When manganese fluorotitanate (MnTiF₆) (P1̄) is calculated with HSE06+BSE, the lowest direct exciton binding energy is 1.455 eV and the excitation energy of the lowest-lying bright excitonic state is 2.115 eV.
We ran MS-PBEl on Ir₂InPb (P4/mmm) and found that its volume is 18 A^3/atom.